DFT results

With HSE06, we obtain for Fe-1212 (Sr2YCu2FeO7) in Ima2, orthorhombic a theoretical band gap E_g of 2.81 eV.
With HSE06, we obtain for InOBr in Pmmn, orthorhombic a theoretical band gap E_g of 3.32 eV.